Calculated properties

r2SCAN meta-GGA gives a Ga atom (bonded to 5 O; 3.54 Å from the defect) at an O vacancy holding one H (charge +1; as H on metal; the missing O was bonded to 2 Ga and 1 Zn; nearest metals Ga at 1.6 Å, Zn at 2.3 Å, Ga at 2.8 Å, Ga at 2.8 Å and Ga at 3.2 Å) in amorphous gallium zinc oxide with an atomic Ga:Zn ratio of 5:1 (remark: such values missed their lab check; a learned potential made the glass) a gallium-71 quadrupolar coupling C_Q of -16.7 MHz and a quadrupole asymmetry parameter η of 0.77. optB88-vdW//rev-vdW-DF2 predicts that cleavage of fluorine from surface-bound SiHF3, with SiHF2 and F both staying adsorbed, on Mo5Si3(110) terminated by silicon (remark: not checked against measurements) has a reaction energy at infinite separation of the adsorbed species of -0.74 eV. r2SCAN+rVV10 predicts that the reaction Si-N + HBr → Si-Br + H-N of one molecule with one Si-N bond in Si-rich a-SiN:H with 13 at.% H (Si52N56H16 model) (reacted structure, one 1.75 Å bond chosen as representative, attacked Si (1 H, 3 N), leaving N (3 Si, at 108° and 133° to the bond)) (remark: the glass is a bond-switching model) has a distance of the departing nitrogen atom from the attacked silicon atom of 3.33 angstrom, a Si(attacked)–Br(molecule) distance of 2.19 angstrom, a distance between the Br of the molecule and the transferred H of 2.76 angstrom and a N(leaving)–H(transferred) distance of 1.02 angstrom. HSE06 on r2SCAN geometries gives an O atom (bonded to 3 In; to 4 In without the defect; 3.02 Å from the defect) at an O vacancy (charge 0; the missing O was bonded to 3 In; nearest metals In at 1.5 Å, In at 1.9 Å, In at 2.7 Å, In at 2.8 Å and Zn at 2.9 Å) in amorphous indium zinc oxide with an atomic In:Zn ratio of 5:1 (remark: such values missed their lab check; a learned potential made the glass) an electric quadrupole coupling constant C_Q of the O-17 nucleus of 2.01 MHz. HSE06 + one-dimensional multiphonon theory predicts that substitutional Be on the Al site in α-Al2O3 (N↑ − N↓ equivalent to 2 μB at q = +1 and 1 μB at q = 0) (remark: from an extrapolated curve; such values missed their lab check badly, and real capture can be far faster) has a direct NMP hole capture cross section, 300 K, charge state 0 of 2.2e-15 cm², a direct NMP hole capture cross section, 150 K, charge state 0 of 3.2e-15 cm², a direct NMP hole capture cross section, 450 K, charge state 0 of 1.8e-15 cm², a C_p (300 K, direct multiphonon capture, defect charge q = 0 before capture) of 1.8e-08 cm³/s and an activation energy of the hole capture cross section near 300 K for charge state 0 of -0.01 eV. r2SCAN meta-GGA predicts that Ga at an W site in a-W2C (mean value over the sites sampled) (remark: a learned potential made the glass) has a q_Bader(Ga) of 0.33 e, a Bader volume of Ga of 12.3 Å^3, an on-site magnetic moment of Ga of 0 μB and a nearest-neighbour distance from Ga of 2.25 angstrom. r2SCAN+rVV10 gives the band of the symmetric C-H stretch of CH3 bonded to Si (3 modes per cell) at the reacting site before the step O-SiMe3* + Al2Me6 → O-Al2Me5* + SiMe4 (earlier: SiMe3(NMe2) binds at O-H and loses NMe2 as HNMe2) on α-cristobalite SiO2(101) surface with 4.9 single silanol groups per nm² (1.6 nm² surface cell) (remark: such values missed their lab check in r2SCAN+rVV10) an intensity-weighted mean harmonic frequency of 3008 cm⁻¹, an anharmonic wavenumber ν̃_anh (Morse approximation) of 2882 cm⁻¹ and a harmonic band position after H → D exchange of 2162 cm⁻¹. r2SCAN ΔSCF on r2SCAN+rVV10 geometries predicts that a Mo atom (bonded to 2 O and 2 Cl, and to F of the surface) of intact adsorbed MoO2Cl2 on F/AlN(0001) at θ = 0.75 F per surface Al (coverage 1.00 × 10¹⁴ cm⁻²) (remark: not checked against measurements; the slab has an unscreened polarization field; a bond of the surface opens; less sure, as electrons probably drifted into a level that the hole pulls down; less sure for a transition metal in a compound) has a Mo 3d5/2 binding energy minus that of Mo coordinated by 2 O and 2 Cl in gas-phase MoO2Cl2 of 0.25 eV and a final-state contribution to the Mo 3d5/2 core-level shift relative to Mo bonded to 2 O and 2 Cl in gas-phase MoO2Cl2 of -1.97 eV. r2SCAN+rVV10 on rescaled rev-vdW-DF2 geometries gives F absorbed interstitially just beneath the CoAl(110) surface with Al/Co termination (F coverage 4.4 atoms/nm² (3 per cell), most weakly bound atom at its most stable site 2.15–4.3 Å below the surface, the rest staying adsorbed) (remark: the same calculation in rev-vdW-DF2 missed its lab check on pure metals; the slab may have a lower magnetic state; metastable, as a structure with a displaced host atom lies over 1 eV lower) a relative energy (on-surface fluorine taken as zero) of 4.96 eV. RPBE//rev-vdW-DF2 predicts that the dissociation of adsorbed HCOOH into adsorbed HCOO and H on Ir(111) with 1.9 preadsorbed Cp ligands per nm² (supercell area of 1.61 nm²) (remark: the layer has a lower arrangement that the search missed; the clean surface's cell may differ in width) has an E_TS(covered) − E_TS(clean), both relative to the gas phase of 0.07 eV. r2SCAN on r2SCAN+rVV10 geometries predicts that a Ru atom (bonded to 4 O, and to O of the surface) of intact adsorbed RuO4 on bare (001) surface of monoclinic HfO2 (coverage 0.95 × 10¹⁴ cm⁻²) (remark: the surface is metastable, as it has a lower form; a bond of the surface opens) has a ground-state QTAIM charge of Ru of 1.95 e. rev-vdW-DF2 gives subsurface interstitial N under the Si-terminated tetragonal WSi2(112) surface (the most weakly bound atom of an adsorbed layer of 9.7 N atoms/nm² (8 per cell), with the others left on the surface, most stable site 2.15 to 4.3 Å deep) (remark: the layer reconstructs the surface, and other reconstructions may be lower) a height h of N above the top atoms of the bare surface of -4.29 angstrom, a nearest-neighbor N–Si distance of 1.83 angstrom, a nearest-neighbor N–W distance of 2.05 angstrom, a r(N···N) to the closest other N in the layer of 4.82 angstrom and a q_Bader(N) of -2.11 e.